Calculated properties

| Crystal | Space group | Case | Method | Remark | Result |
|---|---|---|---|---|---|
| perovskite SrTiO3 with 1 Mg for Sr in 4 formula units | - | stress-free, space group Pm, pseudocubic axes a ≤ b ≤ c, single domain at 0 K and fixed strain | LDA | the same calculation in r2SCAN+rVV10 missed its lab check; the cell is polar, so this may be a frozen ferroelectric's response; omits the quantum motion that keeps real SrTiO3 non-polar | isotropic average of the static dielectric tensor 60.5; a-axis static dielectric constant 58.4; b-axis static dielectric constant 95.1; static permittivity parallel to the c axis 28.0 |
| surface-bound Ru(CH3CH(CH2)CH3)F4 on RuAl(100) with aluminum termination | - | - | RPBE//rev-vdW-DF2 | the same calculation in rev-vdW-DF2 missed its lab check | formation energy relative to Ru(s), CH4(g), HF(g) and H2(g) -0.48 eV |
| TiO2:In,Cl (rutile, 2 In_Ti + 2 Cl_O in 8 f.u.) | - | lowest arrangement found, stress-free, space group Imma, the ideal rutile cell's axes a ≤ b | PBEsol on r2SCAN+rVV10 geometries | this method missed its lab check | electronic contribution to the permittivity along a 6.17; ε^∞_bb 6.17; electronic (ion-clamped) permittivity along c 6.78 |
| clean (11-20) face of AlN | - | reaction Ge (adatom) + Al (top layer) → Ge (top layer) + Al (adatom) (incorporation of an adatom), 1.07 nm² cell | r2SCAN+rVV10 | - | Bader charge of the Ge atom (as an adatom) -0.17 e; Bader charge of the Ge atom (in the top layer) 1.01 e |
| reaction cyclo[C(C(C)(CH2))CHCHC(CO)CHCH]* → cyclo[C(CC)CHCHC(CO)CHCH]* + CH2* on Ru(10-11) | - | - | optB88-vdW//rev-vdW-DF2 | not checked against measurements | ΔE of reaction with adsorbates at infinite separation 0.20 eV |
| non-crystalline In-Zn oxide of metal composition In:Zn = 1:1 | - | Zn atom (bonded to 4 O and 1 H; to 4 O without the defect; 2.17 Å from the defect) at an O vacancy holding one H (charge +1; as H on metal; the missing O was bonded to 1 In and 3 Zn; nearest metals Zn at 1.9 Å, Zn at 2.0 Å, Zn at 2.2 Å, In at 2.4 Å and Zn at 3.0 Å) | LAK on r2SCAN geometries | such values missed their lab check; a learned potential made the glass | ⁶⁷Zn quadrupolar coupling constant C_Q -13.8 MHz |
| (3-dimethylaminopropyl)dimethylindium adsorbed on bare bixbyite In2O3(111) | - | coverage 0.56 per nm², intact | r2SCAN+rVV10 | partly dissociated, with a bond stretched by over 18%; electrons probably enter the slab's conduction band, so it's sensitive to the cell and method; a lower structure may have been missed | non-local van der Waals contribution to the adsorption energy -0.70 eV |
| sublimation Ti2(C6H18N4Si)2(NMe2)4(s) → Ti2(C6H18N4Si)2(NMe2)4(g) (C6H18N4Si has SMILES CN(C)[Si]([N-2])(N(C)C)N(C)C) | - | molecular crystal, space group P-1, 1 formula unit per primitive cell | PBE0-D4//rev-vdW-DF2 | the same calculation in rev-vdW-DF2 missed its lab check on differences between like compounds | sublimation energy excluding zero-point and thermal contributions 127.5 kJ mol⁻¹; latent heat of sublimation at 298 K 124.7 kJ mol⁻¹; static sublimation energy (D4 dispersion term only) 171.7 kJ mol⁻¹ |
| TiO2 in the rutile structure | - | (001) film at +2% biaxial strain, space group I-4 | HSE06 on r2SCAN+rVV10 geometries | not checked against measurements; its symmetry isn't settled | calculated band gap 3.47 eV |
| amorphous SiO2 with 4.1 F per nm² | - | etch step (*O)2SiF2 + COF2(g) → (*O)SiF3 + *OCOF (COF2 breaking the Si-O back bond), at the Si that starts bonded to F at 1.56, F at 1.58, O at 1.60 and O at 1.61 Å, whose 1.61 Å bond breaks, 1.45 nm² cell | rev-vdW-DF2//r2SCAN+rVV10 | r2SCAN+rVV10 missed its lab check on barriers; one patch of a glass that a learned potential made; one site of one small amorphous model; the surface is metastable, as it has a lower form | forward barrier from the adsorbed state 1.66 eV; saddle-point energy relative to the separated-reactant asymptote 1.36 eV; reverse activation energy 1.45 eV; overall forward barrier (maximum energy rise between any two states in reaction order) 1.66 eV |
| 4H-SiC(0001), with one OH on each top Si atom | - | surface Si atom (bonded to O and 2 C, and to F of the adsorbate; 1.4 Å below the adsorbate-free surface's top heavy atom) beside reacted F2 (split into F (on Si) and HF (with H from the slab, with no bond to the surface)), coverage 1.02 per nm² | r2SCAN ΔSCF on r2SCAN+rVV10 geometries | an idealized termination; other products may be lower | E_B(Si 2p3/2) (adsorbate-free surface E_vac = 0, calibrated to one experimental line) 106.30 eV; Si 2p3/2 binding energy shift relative to the substrate peak 0.97 eV; Si 2p3/2 CLS in the initial-state approximation, relative to the substrate peak 0.32 eV; Si 2p3/2 final-state shift vs. the substrate line 0.65 eV |
| Te-doped Si3Ge (P-4m2, 1.5×10²¹ cm⁻³, 12.5% of Ge sites substituted) | - | ordered alloy, periodic array of neutral dopants, at the undoped r2SCAN lattice, no spin-orbit coupling | TASK on r2SCAN geometries | the same calculation in HSE06 missed its lab check | calculated shift in band-gap energy when the undoped host is given as many electrons, balanced by a uniform positive background charge -0.074 eV |
| amorphous Al2O3 with one added Ir atom | - | charge 0, mean over cells | HSE06 on r2SCAN geometries | not checked against measurements; a learned potential made the glass; a lower path may be missing | activation barrier for moving 10 Å from the ground-state site 2.85 eV |
| tetragonal NiGa5 | No. 140 | r2SCAN structure | PBEsol + Boltzmann transport with a constant relaxation time | the same calculation in r2SCAN missed its lab check on Hall coefficients for a constant mean free path; the mean Hall coefficient's sign depends on the scattering that is assumed; so anisotropic that a polycrystal's value can lie far from the mean | weak-field ordinary Hall coefficient at 295 K with the magnetic field along the a axis 3.44 ×10⁻¹⁰ m³/C; low-field ordinary R_H (295 K, H ∥ c) 3.66 ×10⁻¹⁰ m³/C; direction-averaged ordinary low-field Hall coefficient R_H at 295 K (negative for electrons) 3.51 ×10⁻¹⁰ m³/C |
| hydroxylated m-HfO2(-111) slab with 2.3 singly coordinated and 2.3 bridge-bonded OH groups per nm² of surface | - | Hf atom (in C9H21HfO3; bonded to 3 O, and to 2 O of the surface) of the adsorbed product of the step O-H* + Hf(OiPr)4 → O-Hf(OiPr)3* + iPrOH, coverage 0.76 per nm² | r2SCAN ΔSCF on r2SCAN+rVV10 geometries | its lab check passed, but had no case like this; its calibration, in a metal, may not carry over; the product may have lower forms; less sure for a transition metal in a compound | E_B(Hf 4f7/2) (adsorbate-free surface E_vac = 0, calibrated to one experimental line) 21.25 eV |
| transition state of the gas-phase reaction Hf(CH3O)(MeCp)2(CH3) + Si(NH2)4 → Hf(NHSi(NH2)3)(CH3O)(MeCp)2 + CH4 | - | singlet path; second reactant: a molecular model of an amino group; surface modeled: silicon nitride | ωB97X-D3(BJ) | - | Hf···C separation in the bond undergoing cleavage 2.69 Å; MBO(Hf–C) for the breaking bond 0.59; H···N separation in the bond undergoing cleavage 1.25 Å; MBO(H–N) for the breaking bond 0.36; forming Hf–N bond length 2.28 Å; Mayer bond order between the bond-forming Hf and N atoms 0.63 |
| amorphous Ga-Zn oxide (Ga:Zn = 2:1) | - | O atom (bonded to 2 Ga and 1 Zn; to 2 Ga and 2 Zn without the defect; 2.89 Å from the defect) at an O vacancy holding one H (charge -1; as H on metal; the missing O was bonded to 2 Ga and 1 Zn; nearest metals Ga at 1.3 Å, Ga at 2.0 Å, Zn at 2.1 Å, Ga at 3.1 Å and Ga at 3.3 Å) | HSE06 on r2SCAN geometries | such values missed their lab check; a learned potential made the glass; metals trap two of the electrons, and in HSE06 such forms are almost never as stable as charge +1; the sign means little, as η is near 1 | C_Q (e²qQ/h) of ¹⁷O 4.45 MHz |
| bixbyite yttrium oxide | - | Si_Y–Al_Y, charge -1, C1 symmetry, local vibrational mode: the 5th highest of 5 found about its light atoms, mostly of atoms other than the defect's Si and Al | r2SCAN | the structure may be metastable in r2SCAN; may lie within the host's longitudinal optical band | fraction of the mode's kinetic energy on a nearby O atom (4th largest contribution among 4 such atoms) 0.04; mode kinetic energy fraction on O at 1.80 Å from the defect's Si 0.02 |
| cubic BN (boron nitride) | No. 216 | Ni_i, neutral, 1e20 defects/cm³, 300 K, relaxation-time approximation | HSE06 (partly with r2SCAN force constants) + T-matrix and Boltzmann transport | the same calculation in r2SCAN missed its lab check | frequency up to which the spectral thermal conductivity integrates to 50% of κ_lat 11 THz; phonon mean free path Λ corresponding to a normalized cumulative thermal conductivity of 50% 62 nm |
| low-density a-InGaZnO4 (ρ = 5.53 g/cm³) | - | O atom (bonded to 1 In and 2 Ga; 3.28 Å from the defect) at an O vacancy (charge +2; the missing O was bonded to 2 In and 2 Zn; nearest metals In at 2.0 Å, Zn at 2.5 Å, In at 2.6 Å, Zn at 3.1 Å and Zn at 3.3 Å) | LAK on r2SCAN geometries | such values missed their lab check; a learned potential made the glass; includes a lasting rearrangement of the glass | C_Q (e²qQ/h) of ¹⁷O 5.45 MHz |
| gas-phase reaction BCl2(StBu) → BCl2 + StBu | - | - | a collision-limit estimate on PBE0-D3(BJ) | not checked against measurements | upper limit of log10 k∞ (k∞ in s⁻¹) at 200 °C -26.8; upper limit of log10 k∞ (k∞ in s⁻¹) at 300 °C -18.7; upper limit of log10 k∞ (k∞ in s⁻¹) at 400 °C -13.0 |
| the Σ41 (910)[001] symmetric tilt grain boundary in fcc Al | - | - | PBEsol + Landauer transport | the same calculation in r2SCAN missed its lab check | ASR (area-specific resistance) 0.186 fΩ m²; mean electron reflectance 22.2 %; Landauer conductance per unit area 1.197 ×10¹⁵ S/m² |
| perovskite SrTiO3 with 1 Hf for Ti in 4 formula units | - | (111) film at 0% biaxial strain, space group P1 | DD-PBE0 on r2SCAN+rVV10 geometries | not checked against measurements; for one orientation of the dopants | calculated band gap 3.80 eV |
| interstitial H at the coincidence interface of B20 CoSi(001) with Ta-terminated WC-type TaN(0001) | - | one solute atom per 1.54 nm², matched at 8:21 surface cells, rotated by 0°, TaN strained by -0.5% and -1.5% | RPBE | not checked against measurements; an idealized interface, with no sites tried inside the TaN; the interface was relaxed in a higher electronic state | lowest segregation energy relative to an interstitial site in bulk CoSi (negative = favored) -0.85 eV |
| F loss from adsorbed MoNF4 to give MoNF3* and F* on β-Mo2N(001) with Mo/N termination | - | - | RPBE//rev-vdW-DF2 | the barrier may be too low, as DFT didn't follow the whole path | energy barrier for the surface reaction from the adsorbed initial state 0.24 eV |
| amorphous In-Ga-Zn oxide (In:Ga:Zn = 1:3:6) | - | O atom (bonded to 1 Ga and 2 Zn; 1.82 Å from the defect) at an O vacancy holding two H (charge +2; as one H on metal and a hydroxyl; the missing O was bonded to 1 Ga and 3 Zn; nearest metals Ga at 1.7 Å, Zn at 2.0 Å, Zn at 2.1 Å, Zn at 2.4 Å and Ga at 3.3 Å) | LAK on r2SCAN geometries | such values missed their lab check; a learned potential made the glass; includes a lasting rearrangement of the glass; the sign means little, as η is near 1 | C_Q (e²qQ/h) of ¹⁷O -3.47 MHz |
| PtCl2⁻ formation by gas-phase elimination of atomic O from PtOCl2⁻ | - | - | ωB97M-V//ωB97X-D3(BJ) | not checked against measurements | energy change on dissociation at 0 K 2.61 eV |
| zinc-blende AlAs | F-43m | interstitial H, charge -1, C2v symmetry, local vibrational mode: the 2nd highest of 4 | RPBE at r2SCAN's lattice | the cell may be too small | harmonic frequency calculated in the 64-atom host supercell with one k-point 948 1/cm |
| diamond cubic silicon | - | Sb_Si–N_Si, charge 0, atom: N with 3 Si at 1.83 to 1.84 Å, part of the defect | HSE06 ΔSCF on r2SCAN geometries | such values missed their lab check; one k-point can split like atoms by about 0.3 eV | ΔE_B(N 1s) relative to N_Si (q = -1) 0.36 eV |
| gas-phase dissociation SnCl3(OMe) → SnCl3 + OCH3 | - | - | r2SCAN-D4//ωB97X-D3(BJ) | not checked against measurements | ΔE_diss(0 K) 2.78 eV |
| gas-phase dissociation In(SiMe3)Cl2 → In(SiMe3)Cl + Cl | - | - | PBE0-D3(BJ)//ωB97X-D3(BJ) | not checked against measurements | ΔE_diss(0 K) 3.90 eV |
| near-interface O vacancy at Al2O3 on cation-terminated In0.5Ga0.5As(001) | - | 0.1 Å into the In0.5Ga0.5As from interface 1, the upper cation-terminated (001) face of In0.5Ga0.5As against Al2O3, total charge +1, reaction: H in the O vacancy → the vacancy + H on a nearby anion | HISS | one path at one site in one model; not checked against measurements | E_a (forward) 1.73 eV; reverse activation energy 1.87 eV; reaction energy -0.15 eV |